Computed values

Calculations on indium-site gallium in hexagonal intermetallic InSn in P-6m2 (1 out of 18) with r2SCAN+SOC (remark: doubtful) yield a density of states within about 0.4 eV of the Fermi energy of 0.458 states/eV per atom. Calculations on trigonal tantalum vanadium carbide (Ta5VC3) in P3m1 with DFT (r2SCAN) yield a density of states within about 0.4 eV of the Fermi energy of 0.302 states/eV per atom. Calculations on cubic gold bismuth arsenide (AuBiAs) in P213 with DFT (PBEsol) yield a density of states within about 0.4 eV of the Fermi energy of 0.430 states/eV per atom. With hybrid DFT (HSE06), we obtain for tetragonal strontium palladium silicide (SrPd4Si2) in P42/mnm a density of states within about 0.4 eV of the Fermi energy of 0.383 states/eV per atom. Calculations on tellurium-site selenium (next to 2 Mo and 1 V) in orthorhombic vanadium tungsten molybdenum telluride (V2WMoTe8) in Pmm2 (1 out of 16) with r2SCAN+rVV10 yield a density of states within about 0.4 eV of the Fermi energy of 0.409 states/eV per atom, a total magnetic moment per cell of 3.406 μB and a maximum local spin moment of 1.343 μB. With r2SCAN+SOC, we obtain for gold-site gallium in hexagonal palladium gold oxide (PdAuO2) in P63/mmc (1 out of 8) a density of states within about 0.4 eV of the Fermi energy of 0.546 states/eV per atom. With r2SCAN+SOC, we obtain for germanium-site silicon in hexagonal yttrium germanide (Y5Ge3) in P63/mcm (1 out of 12) a density of states within about 0.4 eV of the Fermi energy of 0.532 states/eV per atom. Calculations on selenium-site carbon in pyrite-type palladium diselenide (1 out of 16) with DFT (r2SCAN) yield a density of states within about 0.4 eV of the Fermi energy of 0.527 states/eV per atom. Calculations on a neutral vacancy on the palladium sublattice (next to 3 Au and 9 Pd) in monoclinic intermetallic ZrPd6Au2 in C2/m (supercell size: 36 atoms) with DFT (r2SCAN) yield a density of states within about 0.4 eV of the Fermi energy of 0.501 states/eV per atom. With DFT (PBEsol), we obtain for orthorhombic intermetallic MnPd5 in Amm2 a density of states within about 0.4 eV of the Fermi energy of 1.264 states/eV per atom and a maximum local spin moment of 3.913 μB. With hybrid DFT (HSE06), we obtain for tetragonal intermetallic Pt2PdZn4 in I4/mmm a density of states within about 0.4 eV of the Fermi energy of 0.208 states/eV per atom. With hybrid DFT (HSE06), we obtain for a neutral vacancy on the copper sublattice in monoclinic intermetallic Sr3Au4Cu2 in C2/m (supercell size: 27 atoms) a density of states within about 0.4 eV of the Fermi energy of 0.330 states/eV per atom. With DFT (r2SCAN), we obtain for cubic cobalt fluoride (CoF2) in Pa-3 (remark: not the ground state; doubtful: the run may have ended in a false, metastable or unconverged electronic or spin state) a density of states within about 0.4 eV of the Fermi energy of 0.820 states/eV per atom. With hybrid DFT (HSE06), we obtain for boron-site carbon in monoclinic barium platinum boride (Ba3Pt7B2) in C2/m (1 out of 6) a density of states within about 0.4 eV of the Fermi energy of 0.241 states/eV per atom. Calculations on Hf substituting for V in TiV4W in F-43m (1 in 16) with mBEEF yield a density of states within about 0.4 eV of the Fermi energy of 1.226 states/eV per atom. Calculations on a neutral vacancy on the lanthanum sublattice in cubic intermetallic LaScAl2 in Fm-3m (supercell size: 32 atoms) with r2SCAN+SOC yield a density of states within about 0.4 eV of the Fermi energy of 0.600 states/eV per atom.